Relaxed structures from a DFT study of these cases:
- Mo(CO)6 adsorbed on a full inhibitor layer of trimethoxy(phenyl)silane (bound by SiPh(OMe)3 + H* → SiC8H11O2* + CH4O; 1.8 per nm²) on amorphous Al2O3 with 7.2 OH per nm²
- the reaction [C8H11O2Si]* + Mo(CO)6 → [C8H11O2Si]Mo(CO)5* + CO at a full inhibitor layer of trimethoxy(phenyl)silane (bound by SiPh(OMe)3 + H* → SiC8H11O2* + CH4O; 1.8 per nm²) on amorphous Al2O3 with 7.2 OH per nm²
- the reaction Mo(CO)6 → Mo(CO)5* + CO at a full inhibitor layer of trimethoxy(phenyl)silane (bound by SiPh(OMe)3 + H* → SiC8H11O2* + CH4O; 1.8 per nm²) on amorphous Al2O3 with 7.2 OH per nm²
- Mo(CO)6 adsorbed on a full inhibitor layer of trimethoxy(phenyl)silane (bound by SiPh(OMe)3 + H* → SiC8H11O2* + CH4O; 1.8 per nm²), less one molecule per cell, on amorphous Al2O3 with 7.2 OH per nm²
- the reaction Mo(CO)6 → Mo(CO)5* + CO at a full inhibitor layer of trimethoxy(phenyl)silane (bound by SiPh(OMe)3 + H* → SiC8H11O2* + CH4O; 1.8 per nm²), less one molecule per cell, on amorphous Al2O3 with 7.2 OH per nm²
- the reaction [C8H11O2Si]* + Mo(CO)6 → [C8H11O2Si]Mo(CO)5* + CO at a full inhibitor layer of trimethoxy(phenyl)silane (bound by SiPh(OMe)3 + H* → SiC8H11O2* + CH4O; 1.8 per nm²), less one molecule per cell, on amorphous Al2O3 with 7.2 OH per nm²

They can include metastable forms and reference structures, such as a clean host or a free molecule. Learned potentials proposed many of the starting structures, and made any amorphous part.

A slab (Al36C8H24O63Si), relaxed in r2SCAN+rVV10 with the first 52 atoms held:
132
Lattice="10.3634 0 0 -0.0736 10.699 0 0 0 27.5" pbc="T T F"
H 0.559 4.656 6
H 9.607 0.713 6.199
H 5.632 10.403 6.731
O 0.467 5.129 6.829
O 9.748 10.666 6.761
H 9.216 6.821 7.071
O 5.081 10.394 7.52
H 5.85 3.325 7.611
H 1.074 0.032 7.696
O 8.667 6.339 7.703
O 9.895 2.857 7.856
O 7.309 9.059 7.923
O 7.394 1.112 8.008
O 5.21 2.731 8.013
O 2.407 3.369 8.13
Al 9.449 4.684 8.081
Al 1.776 5.05 8.104
O 2.843 6.349 8.106
Al 8.641 10.293 8.097
O 1.708 0.529 8.281
Al 1.059 2.227 8.485
Al 5.694 1.061 8.626
O 7.882 4.029 8.639
O 9.609 8.793 8.656
Al 8.473 2.212 8.85
Al 5.698 9.097 8.78
Al 8.071 7.672 8.858
O 3.776 9.044 9.201
Al 3.864 3.176 9.336
O 0.419 4.942 9.326
O 9.387 0.712 9.424
Al 3.141 7.388 9.432
O 4.031 1.361 9.509
O 6.329 7.542 9.528
Al 2.936 10.63 9.5
O 5.972 10.427 9.972
Al 6.879 4.149 10.114
O 0.801 2.328 10.245
O 5.134 4.168 10.174
Al 10.305 8.272 10.16
O 1.593 7.613 10.329
O 9.011 7.104 10.36
O 7.605 2.534 10.503
O 2.728 4.054 10.619
Al 0.226 0.58 10.739
O 4.096 6.629 10.674
Al 0.954 4.024 10.781
O 1.936 10.629 10.955
O 7.274 5.504 11.122
Al 5.875 6.843 11.183
O 9.971 9.604 11.252
Al 4.009 4.947 11.604
Al 5.884 10.119 11.64
Al 8.892 5.933 11.699
O 10.051 4.544 11.949
Al 8.012 1.816 12.089
Al 1.99 7.265 12.082
O 9.74 1.323 12.215
O 6.369 8.451 12.195
O 4.387 10.535 12.497
O 6.882 0.552 12.58
O 2.476 5.648 12.569
O 5.235 5.971 12.62
O 0.269 7.416 12.657
Al 2.553 10.396 12.69
O 4.511 3.568 12.771
Al 10.097 9.119 12.894
O 2.724 8.535 13.064
O 7.63 3.121 13.183
O 2.309 1.424 13.332
O 8.609 5.92 13.507
O 0.877 10.221 13.538
Al 0.398 1.202 13.716
Al 3.491 2.59 13.838
Al 6.009 3.337 13.786
Al 9.667 4.355 13.804
Al 7.065 8.513 13.877
O 8.815 8.604 13.942
Al 5.358 0.238 14.035
O 0.302 2.914 14.329
Al 2.265 5.358 14.315
Al 5.127 6.15 14.324
Al 9.96 7.032 14.447
O 5.071 1.911 14.499
O 0.542 5.501 14.531
H 1.239 3.251 14.656
O 2.625 3.743 14.805
O 6.489 7.15 14.806
O 6.628 10 14.798
O 9.413 0.921 14.948
O 6.043 4.721 14.918
O 3.489 6.58 14.871
Al 2.82 8.335 14.934
O 3.896 9.972 14.896
Al 7.64 5.63 15.092
O 0.977 8.022 15.19
O 8.651 4.135 15.344
Al 8.051 10.653 15.677
Al 9.174 2.516 15.87
O 8.853 6.742 15.937
H 3.888 10.092 15.859
H 0.8 8.135 16.148
H 8.559 7.603 16.31
O 7.624 1.562 16.389
O 3.022 8.56 16.694
O 8.508 9.402 16.781
H 7.037 1.756 17.121
H 9.363 9.48 17.218
O 10.186 2.531 17.262
H 0.224 3.364 17.511
H 3.603 5.843 17.62
O 0.783 8.354 17.941
H 1.5 0.561 17.979
H 1.907 5.67 18.118
Si 2.433 8.512 18.17
C 2.917 5.923 18.468
H 9.452 7.393 18.591
C 2.256 0.543 18.759
O 2.955 7.227 19.038
C 10.291 7.945 19.015
H 2.069 2.65 19.091
C 2.811 10.043 19.13
H 3.209 5.204 19.235
C 2.575 1.739 19.391
H 9.915 8.821 19.549
H 0.467 7.305 19.716
C 3.763 10.081 20.155
C 3.527 1.758 20.404
H 4.257 9.164 20.458
C 4.156 0.578 20.788
H 3.775 2.689 20.9
H 4.893 0.591 21.582

A slab (Al36C14H24MoO69Si), relaxed in r2SCAN+rVV10 with the first 52 atoms held:
145
Lattice="10.3634 0 0 -0.0736 10.699 0 0 0 30" pbc="T T F"
H 0.559 4.656 6
H 9.607 0.713 6.199
H 5.632 10.403 6.731
O 0.467 5.129 6.829
O 9.748 10.666 6.761
H 9.216 6.821 7.071
O 5.081 10.394 7.52
H 5.85 3.325 7.611
H 1.074 0.032 7.696
O 8.667 6.339 7.703
O 9.895 2.857 7.856
O 7.309 9.059 7.923
O 7.394 1.112 8.008
O 5.21 2.731 8.013
O 2.407 3.369 8.13
Al 9.449 4.684 8.081
Al 1.776 5.05 8.104
O 2.843 6.349 8.106
Al 8.641 10.293 8.097
O 1.708 0.529 8.281
Al 1.059 2.227 8.485
Al 5.694 1.061 8.626
O 7.882 4.029 8.639
O 9.609 8.793 8.656
Al 8.473 2.212 8.85
Al 5.698 9.097 8.78
Al 8.071 7.672 8.858
O 3.776 9.044 9.201
Al 3.864 3.176 9.336
O 0.419 4.942 9.326
O 9.387 0.712 9.424
Al 3.141 7.388 9.432
O 4.031 1.361 9.509
O 6.329 7.542 9.528
Al 2.936 10.63 9.5
O 5.972 10.427 9.972
Al 6.879 4.149 10.114
O 0.801 2.328 10.245
O 5.134 4.168 10.174
Al 10.305 8.272 10.16
O 1.593 7.613 10.329
O 9.011 7.104 10.36
O 7.605 2.534 10.503
O 2.728 4.054 10.619
Al 0.226 0.58 10.739
O 4.096 6.629 10.674
Al 0.954 4.024 10.781
O 1.936 10.629 10.955
O 7.274 5.504 11.122
Al 5.875 6.843 11.183
O 9.971 9.604 11.252
Al 4.009 4.947 11.604
Al 5.889 10.124 11.645
Al 8.887 5.934 11.708
O 10.039 4.536 11.944
Al 8.028 1.817 12.087
Al 1.995 7.264 12.079
O 9.751 1.314 12.222
O 6.372 8.45 12.195
O 4.391 10.527 12.517
O 6.883 0.57 12.574
O 2.479 5.646 12.568
O 5.236 5.971 12.614
O 0.264 7.419 12.639
Al 2.554 10.39 12.688
O 4.528 3.557 12.766
Al 10.093 9.124 12.891
O 2.739 8.53 13.064
O 7.682 3.122 13.203
O 2.315 1.415 13.348
O 8.592 5.919 13.522
O 0.886 10.207 13.542
Al 0.403 1.188 13.728
Al 3.503 2.588 13.838
Al 6.035 3.331 13.78
Al 9.604 4.336 13.803
Al 7.071 8.491 13.874
O 8.818 8.619 13.944
Al 5.358 0.225 14.051
O 0.278 2.902 14.347
Al 2.257 5.347 14.311
Al 5.147 6.13 14.315
Al 9.967 7.01 14.398
O 5.083 1.904 14.503
O 0.531 5.468 14.503
H 1.209 3.251 14.65
O 2.628 3.734 14.806
O 6.485 7.152 14.831
O 6.639 9.987 14.781
O 6.049 4.705 14.902
O 3.508 6.551 14.873
Al 2.846 8.31 14.932
O 3.904 9.933 14.939
O 9.426 0.899 14.963
Al 7.634 5.641 15.234
O 1.021 7.972 15.16
O 8.652 4.138 15.39
Al 8.056 10.632 15.674
Al 9.175 2.506 15.879
O 8.933 6.79 15.904
H 3.935 10.075 15.896
H 0.912 7.726 16.102
H 8.673 7.647 16.309
O 7.638 1.544 16.386
O 3.038 8.454 16.738
O 8.458 9.388 16.819
H 6.988 1.729 17.065
O 10.157 2.541 17.304
O 6.955 5.749 17.317
H 0.378 3.295 17.397
H 4.092 5.37 17.437
H 9.025 9.594 17.566
O 5.428 10.319 17.59
O 1.198 6.895 17.661
H 1.601 10.607 17.794
H 9.935 5.704 17.977
C 6.456 6.513 18.038
Si 2.477 7.847 18.088
C 5.455 9.333 18.177
H 2.624 5.019 18.367
C 3.627 5.438 18.423
C 0.251 6.32 18.564
C 1.508 10.358 18.848
O 3.567 6.816 18.86
H 10.05 7.102 19.075
H 4.217 4.886 19.151
H 0.674 1.536 19.313
H 0.754 5.704 19.316
C 1.942 9.109 19.316
O 7.638 1.46 19.44
Mo 5.652 7.714 19.416
C 1.021 0.591 19.713
C 7.437 8.417 19.778
C 8.383 2.091 20.005
O 8.493 8.847 19.968
C 1.784 8.818 20.677
C 5.994 6.242 20.798
C 4.99 8.924 20.967
C 0.89 0.288 21.063
H 2.101 7.854 21.063
C 1.235 9.751 21.546
O 6.272 5.459 21.585
H 0.453 1.013 21.739
O 4.78 9.616 21.85
H 1.129 9.515 22.598

A slab (Al36C13H24MoO68Si), relaxed in r2SCAN+rVV10 with the first 52 atoms held:
143
Lattice="10.3634 0 0 -0.0736 10.699 0 0 0 30" pbc="T T F"
H 0.559 4.656 6
H 9.607 0.713 6.199
H 5.632 10.403 6.731
O 0.467 5.129 6.829
O 9.748 10.666 6.761
H 9.216 6.821 7.071
O 5.081 10.394 7.52
H 5.85 3.325 7.611
H 1.074 0.032 7.696
O 8.667 6.339 7.703
O 9.895 2.857 7.856
O 7.309 9.059 7.923
O 7.394 1.112 8.008
O 5.21 2.731 8.013
O 2.407 3.369 8.13
Al 9.449 4.684 8.081
Al 1.776 5.05 8.104
O 2.843 6.349 8.106
Al 8.641 10.293 8.097
O 1.708 0.529 8.281
Al 1.059 2.227 8.485
Al 5.694 1.061 8.626
O 7.882 4.029 8.639
O 9.609 8.793 8.656
Al 8.473 2.212 8.85
Al 5.698 9.097 8.78
Al 8.071 7.672 8.858
O 3.776 9.044 9.201
Al 3.864 3.176 9.336
O 0.419 4.942 9.326
O 9.387 0.712 9.424
Al 3.141 7.388 9.432
O 4.031 1.361 9.509
O 6.329 7.542 9.528
Al 2.936 10.63 9.5
O 5.972 10.427 9.972
Al 6.879 4.149 10.114
O 0.801 2.328 10.245
O 5.134 4.168 10.174
Al 10.305 8.272 10.16
O 1.593 7.613 10.329
O 9.011 7.104 10.36
O 7.605 2.534 10.503
O 2.728 4.054 10.619
Al 0.226 0.58 10.739
O 4.096 6.629 10.674
Al 0.954 4.024 10.781
O 1.936 10.629 10.955
O 7.274 5.504 11.122
Al 5.875 6.843 11.183
O 9.971 9.604 11.252
Al 4.009 4.947 11.604
Al 5.889 10.124 11.645
Al 8.887 5.934 11.708
O 10.037 4.535 11.941
Al 8.028 1.816 12.086
Al 1.995 7.263 12.079
O 9.751 1.313 12.222
O 6.371 8.452 12.199
O 4.392 10.529 12.519
O 6.883 0.569 12.575
O 2.479 5.646 12.567
O 5.237 5.969 12.614
O 0.264 7.417 12.636
Al 2.554 10.389 12.687
O 4.528 3.556 12.766
Al 10.094 9.122 12.89
O 2.74 8.53 13.062
O 7.684 3.124 13.2
O 2.318 1.412 13.351
O 8.59 5.917 13.522
O 0.886 10.206 13.541
Al 0.403 1.186 13.728
Al 3.505 2.587 13.841
Al 6.036 3.333 13.777
Al 9.599 4.333 13.8
Al 7.072 8.494 13.88
O 8.818 8.616 13.942
Al 5.362 0.226 14.053
O 0.278 2.901 14.338
Al 2.255 5.347 14.309
Al 5.148 6.132 14.315
Al 9.966 7.007 14.395
O 5.088 1.905 14.506
O 0.529 5.465 14.5
H 1.208 3.25 14.642
O 2.628 3.734 14.807
O 6.484 7.153 14.834
O 6.646 9.994 14.79
O 6.05 4.706 14.902
O 3.507 6.55 14.871
Al 2.846 8.308 14.93
O 3.912 9.926 14.941
O 9.428 0.899 14.965
Al 7.635 5.639 15.238
O 1.021 7.969 15.154
O 8.652 4.133 15.391
Al 8.064 10.634 15.689
Al 9.198 2.51 15.885
O 8.935 6.789 15.902
H 3.947 10.062 15.9
H 0.915 7.71 16.094
H 8.676 7.646 16.309
O 7.676 1.543 16.433
O 3.036 8.45 16.738
O 8.465 9.38 16.823
H 6.994 1.756 17.068
O 10.229 2.55 17.273
H 0.502 3.265 17.312
O 6.962 5.73 17.312
H 4.051 5.368 17.397
O 1.199 6.868 17.629
H 9.046 9.578 17.562
O 5.446 10.301 17.622
H 1.473 10.542 17.769
H 9.958 5.643 17.929
C 6.448 6.485 18.033
Si 2.464 7.829 18.078
C 5.456 9.307 18.195
H 2.613 4.993 18.365
C 3.613 5.421 18.396
C 0.248 6.282 18.521
O 3.551 6.794 18.85
C 1.391 10.297 18.825
H 10.022 7.057 19.014
H 4.227 4.867 19.103
H 0.454 1.428 19.267
H 0.753 5.686 19.288
C 1.89 9.076 19.304
Mo 5.635 7.673 19.416
C 0.851 0.507 19.679
C 7.426 8.354 19.796
O 8.487 8.767 19.989
C 1.75 8.792 20.668
C 5.958 6.189 20.79
C 0.742 0.21 21.033
C 4.964 8.858 20.984
H 2.115 7.847 21.062
C 1.155 9.704 21.528
O 6.222 5.406 21.582
H 0.264 0.914 21.704
O 4.748 9.522 21.885
H 1.063 9.473 22.583
